Computed values

* V2MgO4 (I41/amd), Pt substitutional on vanadium (Pt_V), 1 out of 8: vdW-DF-cx density of states within about 0.4 eV of the Fermi level 0.572 states/eV per atom, spin polarisation near the Fermi level -2.56 %, net spin moment of the cell 2.086 μB, largest spin moment on one atom 1.690 μB
* PdCo3 (P4/mmm), neutral B interstitial defect (B_i), simulation box of 32 atoms: r2SCAN density of states within about 0.4 eV of the Fermi level 0.844 states/eV per atom, spin polarisation near the Fermi level -68.39 %, largest spin moment on one atom 2.087 μB
* Ca4Y3ScTe8 (R-3m), neutral Sc interstitial, 32-atom cell: PBEsol density of states within about 0.4 eV of the Fermi level 0.514 states/eV per atom
* AuTa4C2As (P-6m2), Si substitutional on As (Si_As), 1 out of 4: r2SCAN density of states within about 0.4 eV of the Fermi level 0.351 states/eV per atom
* GaZr4Sb (P4/mcc): r²SCAN-L density of states within about 0.4 eV of the Fermi level 0.706 states/eV per atom
* In12ScSr3 (P4/mmm), neutral In monovacancy (V_In) (site 5 of 5), simulation box of 32 atoms: r2SCAN density of states within about 0.4 eV of the Fermi level 0.497 states/eV per atom
* Pt5Se8Te2 (P-3m1), neutral Se vacancy (site 4 of 4), 45-atom cell: HSE06+D3(BJ) density of states within about 0.4 eV of the Fermi level 0.243 states/eV per atom
* Al3NiCoRh (P3m1), In substitutional on Al (In_Al) (next to 6 Al, 3 Co, 2 Ni and 3 Rh), x_In = 16.7%: LDA density of states within about 0.4 eV of the Fermi level 0.579 states/eV per atom, spin polarisation near the Fermi level -1.05 %, largest spin moment on one atom 0.328 μB